oxygen interstitial at the Σ75 asymmetric grain boundary (3 -4 0)/(2 -11 10) in face-centered cubic copper, misorientation angle 52.2° (number 2 of 96 candidate sites, most stable first, ranked by a machine-learned force field, solute areal density 1.04 nm⁻²) was studied in GGA-PBEsol (remark: not checked against measurements), where its segregation energy from its most stable site in bulk Cu (negative if bound) equals -1.19 eV.